An O atom (bonded to 1 In, 1 Ga and 1 Zn; 3.69 Å from the defect) at an O vacancy (charge +2; the missing O was bonded to 1 In, 1 Ga and 1 Zn; nearest metals In at 2.5 Å, Zn at 2.7 Å, Ga at 2.8 Å, Zn at 3.0 Å and In at 3.1 Å) in low-density amorphous InGaZnO4 (5.24 g/cm³) was studied in LAK on r2SCAN geometries (remark: such values missed their lab check; a learned potential made the glass), where its nuclear quadrupole coupling constant C_Q of ¹⁷O equals 4.09 MHz.